Simulation summary

LDA run on orthorhombic ZrSnSe4 (Imm2) finished: density of states within about 0.2 eV of the Fermi level = 0.337 states/eV per atom
GGA-PBEsol run on Ag2CrO2, (10-10) surface slab, approximately 10 Å thick, with Na on the outermost Ag sites finished: density of states within about 0.2 eV of the Fermi level = 0.347 states/eV per atom, spin polarisation near the Fermi level = 71.25 %, largest spin moment on one atom = 2.386 μB
optPBE-vdW run on tetragonal ZrAgAl (I4mm), (100) surface plane, 10.6 Å thin film finished: density of states within about 0.2 eV of the Fermi level = 0.767 states/eV per atom
r²SCAN run on orthorhombic Pt4CuAl3 (Fmmm) finished: density of states within about 0.2 eV of the Fermi level = 0.197 states/eV per atom
rMS-RPBEl run on orthorhombic Ba2GaAsP (Pmmn) finished: density of states within about 0.2 eV of the Fermi level = 0.356 states/eV per atom
r²SCAN run on orthorhombic ZrPtGa2 (Pnma), (001) surface plane, 14.8 Å thin film finished: density of states within about 0.2 eV of the Fermi level = 0.423 states/eV per atom
GGA-PBEsol run on RhCo, (110) surface slab, slab thickness ca. 9 Å, Miller indices {100} in the underlying cubic lattice, Ni substitution at the outermost Co positions (remark: doubtful) finished: density of states within about 0.2 eV of the Fermi level = 1.685 states/eV per atom
LDA run on Mg2PtSn (P63/mmc), (0001) surface, 12.6 Å film (remark: doubtful) finished: density of states within about 0.2 eV of the Fermi level = 0.315 states/eV per atom
GGA-PBEsol run on tetragonal PtAl4Ge (P4/mmm), (101) surface plane, 13.8 Å thin film finished: density of states within about 0.2 eV of the Fermi level = 0.256 states/eV per atom
LDA run on monoclinic In5Sn6 (C2/m), (110) surface plane, 16.2 Å thin film finished: density of states within about 0.2 eV of the Fermi level = 0.482 states/eV per atom
GGA-PBEsol run on monoclinic ZrTi4Mn (C2/m), (010) surface plane, 8.9 Å thin film finished: density of states within about 0.2 eV of the Fermi level = 1.395 states/eV per atom
HSE run on rhombohedral Sc4Pt2CuZn (R-3m), (11-20) surface plane, 9.2 Å thin film finished: density of states within about 0.2 eV of the Fermi level = 0.600 states/eV per atom
GGA-PBEsol run on Ir2Ni5Ga (Fmmm), (110) surface, 4.2 Å film finished: density of states within about 0.2 eV of the Fermi level = 1.584 states/eV per atom, spin polarisation near the Fermi level = -17.28 %, largest spin moment on one atom = 0.479 μB
mBEEF run on TaRh, (001) surface slab, ~11 Å thick ({0001} of the parent hexagonal lattice) finished: density of states within about 0.2 eV of the Fermi level = 0.813 states/eV per atom
r²SCAN run on cubic CoSe2 (Fd-3m), (001) surface plane, 7.2 Å thin film finished: density of states within about 0.2 eV of the Fermi level = 0.768 states/eV per atom
GGA-PBEsol run on tetragonal Mg2Y3Ag (P4/mmm) finished: density of states within about 0.2 eV of the Fermi level = 1.044 states/eV per atom, shear modulus (Hill average) = 24.55 GPa, Young's modulus (Hill average) = 63.47 GPa, elastic constant C11 = 73.02 GPa, elastic constant C12 = 45.78 GPa, elastic constant C13 = 41.02 GPa